At the r2SCAN on HSE06 geometries level, Sc on Ga's site next to a vacancy of Ga in wurtzite GaN (P63mc) (charge -2, spin 1/2, about C1 symmetry) shows a total gallium spin population of -0.02 electrons, a total nitrogen spin population of 1.02 electrons and a total scandium spin population of 0.00 electrons.